Computed values

r2SCAN gives a neutral Ag-on-Ni antisite defect (4-fold site) in AgNi5Te8 (I-4m2) (pure-element reservoirs, 28-atom supercell) a formation energy of 0.2 eV. r2SCAN gives V3Mo4 (I4/mmm) a density of states within about 0.2 eV of the Fermi level of 0.566 states/eV per atom.